Calculated properties

With r2SCAN+rVV10, we obtain for Mn4VS5 (I4/m) a formation energy of -1.12 eV/atom.